phonons alone in r2SCAN, at 300 K predicts that Ni₃TlIn₂ [No. 191] has a mean free path of electrons at 300 K in r2SCAN of 15.6 nm.
phonons alone in r2SCAN, at 300 K gives TaNbC [No. 156] a mean free path of electrons at 300 K in r2SCAN of 14.9 nm.
phonons alone in r2SCAN, at 300 K predicts that YZnGa [No. 186] has a mean free path of electrons at 300 K in r2SCAN of 27.9 nm.
phonons alone in r2SCAN, at 300 K gives Nb₂N₃ [No. 115] a mean free path of electrons at 300 K in r2SCAN of 3.0 nm.
phonons alone in r2SCAN, at 300 K predicts that NiRuBeSi [No. 216] has a mean free path of electrons at 300 K in r2SCAN of 14.7 nm.
phonons alone in r2SCAN, at 300 K predicts that Ti2SiC [P63/mmc] has a mean free path of electrons at 300 K in r2SCAN of 7.8 nm.
phonons alone in r2SCAN, at 300 K predicts that LiPtH [No. 187] has a mean free path of electrons at 300 K in r2SCAN of 27.4 nm.
phonons alone in r2SCAN, at 300 K predicts that Pt₃CdGa₂ [No. 191] has a mean free path of electrons at 300 K in r2SCAN of 16.0 nm.
phonons alone in r2SCAN, at 300 K predicts that LiSn [P2/m] has a mean free path of electrons at 300 K in r2SCAN of 9.8 nm.
phonons alone in r2SCAN, at 300 K gives PtTe [No. 166] a mean free path of electrons at 300 K in r2SCAN of 6.4 nm.
phonons alone in r2SCAN, at 300 K predicts that InP₃ (indium triphosphide) [No. 166] has a mean free path of electrons at 300 K in r2SCAN of 13.9 nm.
phonons alone in r2SCAN, at 300 K gives LaRuSi [P4/nmm] a mean free path of electrons at 300 K in r2SCAN of 3.1 nm.
phonons alone in r2SCAN, at 300 K predicts that CuGePSe [No. 160] has a mean free path of electrons at 300 K in r2SCAN of 14.1 nm.
phonons alone in r2SCAN, at 300 K gives ScBeC [No. 187] a mean free path of electrons at 300 K in r2SCAN of 8.0 nm.
phonons alone in r2SCAN, at 300 K gives LiCa₂PtN₂ [No. 47] a mean free path of electrons at 300 K in r2SCAN of 64.4 nm.
phonons alone in r2SCAN, at 300 K predicts that ScNiZnAl [No. 216] has a mean free path of electrons at 300 K in r2SCAN of 6.4 nm.